DFT results

| Crystal | Symmetry | Functional | Shortest distance between two atoms [Å] |
|---|---|---|---|
| Al4As3Sb | Cm | DFT-r2SCAN | 2.441 |
| PtRuGeSi | P2₁ | DFT-PBE | 2.512 |
| Au₄O₃S₃ | C2 | DFT (LDA) | 2.004 |
| In₂Sc₃YN₆ | C2/m | DFT-PBEsol | 2.246 |
| Nb4As3P | Cm | DFT-r2SCAN | 2.544 |
| Ga₃NPAs | Cm | DFT-PBEsol | 1.955 |
| AlGaNP | Cm | DFT-PBEsol | 1.961 |
| monoclinic zirconium(IV) oxide | - | DFT-r2SCAN | 2.056 |
| LiAsSe2 | Cc | DFT-PBEsol | 2.344 |
| SnSi₃CGe₃ | Cm | DFT-PBEsol | 1.918 |
| NiCo₃Pd₂O₆ | C2/m | DFT-PBE | 1.872 |
| CoIrGeSi | P2₁ | DFT-PBE | 2.327 |
| Bi₃SbSe₃Te₃ | Cm | DFT-PBEsol | 2.818 |